Computed values

Calculations on Mo<sub>3</sub>Rh<sub>2</sub>Ni in No. 187 with RPA@r2SCAN yield an enthalpy of formation of 0.01 eV/atom.
Calculations on K<sub>2</sub>NaBi in No. 194 with HSE06 yield an enthalpy of formation of -0.46 eV/atom.